Task: estimate the rev-vdW-DF2 on r²SCAN+rVV10 geometries result for the reaction La-O + HCl → La-Cl + H-O of one molecule with one La-O bond in amorphous La2O3 (at one 2.41 Å bond picked as typical, with the attacked La bonded to 6 O, and the leaving O to 4 La at angles of 95°, 98° and 110° to the bond) (remark: the same calculation in r2SCAN+rVV10 missed its lab check on reaction energies; a learned potential made the glass; other bonds change too; the search is unsure in glasses with a metal; the molecule falls apart with no barrier; the attacked bond doesn't fully break).
Answer: E(product) − E(empty glass) − E(free molecule) -1.45 eV

Q: What does optB88-vdW//rev-vdW-DF2 give for the reaction CH2CHCHC* → CHCHCHC* + H* on Al/Cu-terminated η2-CuAl(001) (axes b < c < a) (remark: not checked against measurements)?
A: The reaction energy with each species adsorbed separately is 0.33 eV.

Q: What does PBE0-D3(BJ) on r²SCAN+rVV10 geometries give for the reaction S-S + H2O → S-OH + H-S of one molecule with one S-S bond in amorphous-phase GeS2 (at one 2.05 Å bond picked for a low product, with the attacked S bonded to 2 S, and the leaving S to 1 S and 1 Ge at an angle of 98° to the bond) (remark: the same calculation in r2SCAN+rVV10 missed its lab check on reaction energies; a learned potential made the glass)?
A: The E(product) − E(empty glass) − E(free molecule) is 0.67 eV.

Task: estimate the rev-vdW-DF2 result for HCOOH(ads) → CHOH(ads) + O(ads) on chd-precovered (1.2 nm⁻²) Ru(10-15) (1.69 nm² cell, chd: 1,3-cyclohexadiene) (remark: not checked against measurements).
Answer: reaction energy with each species adsorbed separately -0.88 eV

Q: What does RPBE//rev-vdW-DF2 give for SiCHCH2* → CH2CH* + Si*, Al/Cu-terminated θ-CuAl2(101) (remark: not checked against measurements)?
A: The reaction energy with each species adsorbed separately is -0.29 eV.

Task: estimate the r²SCAN+rVV10//rev-vdW-DF2 result for the reaction SiI* → I* + Si* on Si/Ti-terminated C54-TiSi2(131) (axes a < b < c) (remark: not checked against measurements).
Answer: reaction energy with each species adsorbed separately -0.52 eV

Q: What does HSE06-D3(BJ)//r²SCAN+rVV10 give for the reaction H2 → H* + H* (dissociative adsorption) on bare monoclinic WO3(001) (1.08 nm² cell) (remark: not checked against measurements; charge probably enters the slab's conduction band, so it's sensitive to the k-mesh and method; its electronic state is in doubt)?
A: The energy change from the separated reactants to the product, at the best site located is -0.44 eV.

Task: estimate the RPBE//rev-vdW-DF2 result for the reaction cyclo[CH2CH2CH2CHCH]* → cyclo[CH2CH2CHCHCH]* + H* on Pt(111) (remark: not checked against measurements).
Answer: reaction energy with each species adsorbed separately 0.02 eV

Q: What does optB88-vdW//rev-vdW-DF2 give for the reaction ZrCp2Cl2* → ZrCpCl2* + (Cp)* on Si-terminated ZrSi2(021) (axes c < a < b) (remark: this method puts whole depositions too far uphill)?
A: The reaction energy with each species adsorbed separately is -0.80 eV.

Task: estimate the rev-vdW-DF2 result for the reaction H2* + F* → HF* + H* on Al/Ru-terminated RuAl(110) (remark: not checked against measurements).
Answer: reaction energy with each species adsorbed separately 0.74 eV

Task: estimate the rev-vdW-DF2 result for the reaction cyclo[CCCH2CH2CHCHCH2CH2]* → cyclo[CCCH2CH2CCHCH2CH2]* + H* on Ir(100) (remark: not checked against measurements).
Answer: reaction energy with each species adsorbed separately -0.44 eV

Task: estimate the optB88-vdW//rev-vdW-DF2 result for the surface reaction Si3H8* → SiH3SiHSiH3* + H* over CoSi(100) (Co/Si termination) at a Me-amd coverage of 3.2 per nm² (1.56 nm² cell, Me-amd: N,N'-dimethylacetamidinate) (remark: not checked against measurements; it may split as it lands; the layer rearranges into a lower form than its reference; the layer has a lower arrangement that the search missed).
Answer: reaction energy with each species adsorbed separately 0.58 eV

Q: What does r²SCAN+rVV10//rev-vdW-DF2 give for the reaction HI* → H* + I* on Si-terminated tetragonal MoSi2(112) precovered with 6.5 I per nm² (1.24 nm² cell) (remark: not checked against measurements; the surface itself rearranges; the layer rearranges into a lower form than its reference; the layer rearranges into a higher form than its reference, and a lower one may exist; the layer has a lower arrangement that the search missed)?
A: The reaction energy with each species adsorbed separately is -0.66 eV.

Q: What does RPBE//rev-vdW-DF2 give for CHCHCHCHCHCO* → CHCHCHCHCH* + CO* on Rh(100) (remark: not checked against measurements)?
A: The reaction energy with each species adsorbed separately is -0.70 eV.

Q: What does RPBE//rev-vdW-DF2 give for the reaction MeCpH* → (MeCp)* + H* on Al-terminated D023-ZrAl3(110) (MeCpH: 1-methylcyclopentadiene) (remark: not checked against measurements)?
A: The reaction energy with each species adsorbed separately is -0.32 eV.

Task: estimate the optB88-vdW//rev-vdW-DF2 result for the reaction SiH4* + Cl* → SiH3* + HCl* on Mo(321) precovered with 7.2 Cl per nm² (1.11 nm² cell) (remark: not checked against measurements; an adsorbed state may be short-lived; it may split as it lands).
Answer: reaction energy with each species adsorbed separately 0.53 eV

Q: What does optB88-vdW//rev-vdW-DF2 give for CH3N(CH3)CH2C(CH3)O* → CH3N(CH3)CH2C(CH2)O* + H* on the Ni/Si-terminated NiSi(010) surface (lattice parameters b < a < c) (remark: not checked against measurements)?
A: The reaction energy with each species adsorbed separately is 0.52 eV.

Task: estimate the PBE0-D3(BJ) on r²SCAN+rVV10 geometries result for the reaction Sr-O + HF → Sr-F + H-O of one molecule with one Sr-O bond in amorphous-phase SrTiO3 (at one 2.55 Å bond chosen for a low-lying TS, where the attacked Sr has 6 O neighbors and the leaving O has 1 Ti and 3 Sr, at 93°, 100° and 143° to the bond) (remark: the same calculation in r2SCAN+rVV10 missed its lab check on reaction energies; a learned potential made the glass; other bonds change too; the search is unsure in glasses with a metal; the molecule falls apart with no barrier; the attacked bond doesn't fully break).
Answer: E(product) − E(empty glass) − E(free molecule) -1.57 eV

Task: estimate the r²SCAN+rVV10//rev-vdW-DF2 result for the reaction SiH2Br2* → SiHBr2* + H* on Sc/Si-terminated ScSi(010) (axes c < a < b) (remark: not checked against measurements; an adsorbate has partly split).
Answer: reaction energy with each species adsorbed separately 0.66 eV

Task: estimate the HSE06-D3(BJ)//r²SCAN+rVV10 result for the reaction Si2H6(g) → SiH3* + SiH3* (dissociative adsorption; SiH3 goes to the N atom and SiH3 to the In atom) at two bonded surface atoms (bare In and bare N) on clean InN(10-10) (1.61 nm² cell) (remark: not checked against measurements).
Answer: overall reaction energy, from the separated reactants to the product -3.37 eV

Q: What does r²SCAN+rVV10//rev-vdW-DF2 give for AlFI2* → AlFI* + I* on the Al-terminated NiAl(100) surface (remark: this method puts whole depositions too far uphill)?
A: The reaction energy with each species adsorbed separately is -0.16 eV.

Q: What does rev-vdW-DF2 on r²SCAN+rVV10 geometries give for the reaction Ti-O + H2S → Ti-SH + H-O of one molecule with one Ti-O bond in amorphous-phase TiO2 (lowest obtained in a survey of bonds of the same type) (remark: the same calculation in r2SCAN+rVV10 missed its lab check on reaction energies; a learned potential made the glass; the search is unsure in glasses with a metal; the attacked bond doesn't fully break; includes a lasting rearrangement of the glass)?
A: The E(product) − E(empty glass) − E(free molecule) is 0.07 eV.

Q: What does ωB97M-V//r²SCAN+rVV10 give for the ligand transfer F* + GaCl3 → Cl* + GaFCl2, which hands Cl to a top Al atom (originally bonded to 3 O and 3 F) on (0001) surface of fluorinated α-Al2O3, 15.3 F atoms/nm² (1.37 nm² slab cell) (remark: not checked against measurements; a surface atom is also pulled from its site)?
A: The energy of the adsorbed products relative to the separated reactants, before desorption is 1.52 eV.

Q: What does r²SCAN on r²SCAN+rVV10 geometries give for the reaction In-O + H2 → In-H + H-O of one molecule with one In-O bond in amorphous-phase InGaZnO4 (typical-bond average, N = 3) (remark: the same calculation in r2SCAN+rVV10 missed its lab check on reaction energies; a learned potential made the glass; the search is unsure in glasses with a metal; reducing the cations instead may be far more favourable)?
A: The E(product) − E(empty glass) − E(free molecule) is 1.32 eV.